First-principles data

DFT (r2SCAN) predicts that trigonal K2PtAs2S6 [No. 147] has a crystal density of 3.86 g/cm³, an energy relative to competing phases of 21 meV per atom and a cohesive energy of 3.48 eV atom⁻¹.

DFT (r2SCAN) gives trigonal Hf4Zr4N [No. 156] a crystal density of 9.70 g/cm³, an energy relative to competing phases of 22 meV per atom, a cohesive energy of 6.35 eV atom⁻¹ and a density of states at the Fermi level of 0.58 per eV per atom.

DFT (r2SCAN) predicts that rhombohedral Na2AgSn [No. 160] has a crystal density of 4.53 g/cm³, a cohesive energy of 2.23 eV atom⁻¹ and a density of states at the Fermi level of 0.463 per eV per atom.

DFT-PBEsol predicts that ScS [P63/mmc] has a crystal density of 3.71 g/cm³ and a density of states at the Fermi level of 0.43 per eV per atom. Experiment gives ScS (Fm-3m) a density of 3.66 g/cm³ (x-ray).

DFT-PBEsol gives orthorhombic Zr3N2 [No. 71] a crystal density of 7.01 g/cm³ and a density of states at the Fermi level of 0.40 per eV per atom.

r2SCAN+U gives monoclinic LiCuO2 [No. 12] (spin polarisation off) a crystal density of 4.58 g/cm³.

DFT (r2SCAN) predicts that orthorhombic CsRbAu [No. 62] has a crystal density of 4.95 g/cm³, an energy relative to competing phases of 49 meV per atom, a cohesive energy of 1.82 eV atom⁻¹ and a density of states at the Fermi level of 0.91 per eV per atom.

DFT (r2SCAN) predicts that trigonal SrMgBeSb2 [No. 156] has a crystal density of 4.43 g/cm³, an energy relative to competing phases of 114 meV per atom and a cohesive energy of 3.08 eV atom⁻¹.

DFT (r2SCAN) gives hexagonal BaSn3 [No. 194] a crystal density of 6.34 g/cm³, an energy relative to competing phases of 27 meV per atom, a cohesive energy of 3.45 eV atom⁻¹ and a density of states at the Fermi level of 0.40 per eV per atom.

r2SCAN+rVV10 predicts that rhombohedral Sc2Cr4InGa [No. 166] has a crystal density of 5.86 g/cm³, an energy relative to competing phases of 68 meV per atom and a cohesive energy of 3.89 eV atom⁻¹.

DFT (r2SCAN) gives Heusler YbAu2In a crystal density of 13.52 g/cm³, an energy relative to competing phases of 8 meV per atom, a cohesive energy of 3.53 eV atom⁻¹ and a density of states at the Fermi level of 0.69 per eV per atom.

r2SCAN+rVV10 predicts that monoclinic CsSiPTe [No. 5] has a crystal density of 4.09 g/cm³, an energy relative to competing phases of 108 meV per atom and a cohesive energy of 3.47 eV atom⁻¹.